{"formula": "Ta3Co2Ga2", "sg": "I4/mmm", "case": "(001) surface", "xc": "DFT (r2SCAN)", "work function Φ [eV]": 3.42}
{"formula": "LaPt3(111)", "sg": "Pm-3m, No. 221", "xc": "DFT (r2SCAN)", "work function Φ [eV]": 3.73}
{"formula": "Y2CdGa3Ge(111)", "sg": "Cmcm, No. 63", "xc": "DFT (r2SCAN)", "work function Φ [eV]": 4.03}
{"formula": "Zr2S(100)", "sg": "Pnnm, No. 58", "xc": "r2SCAN+rVV10", "work function Φ [eV]": 4.04}